Calculated properties

C14H12N6S2 [P-1, no. 2] by r2SCAN+rVV10 shifted to the HSE06 gap => refractive index at long wavelengths 1.94, electronic permittivity 3.77, refractive index at 589 nm 2.06, birefringence at long wavelengths 0.446, birefringence at 589 nm 0.625, Abbe number 8.0
CsAgScCl6 [C2, no. 5] by r2SCAN+rVV10 shifted to the HSE06 gap => refractive index at long wavelengths 1.82, electronic permittivity 3.33, refractive index at 589 nm 1.95, birefringence at long wavelengths 0.241, birefringence at 589 nm 0.592, onset of direct absorption at 1 per μm 1.87 eV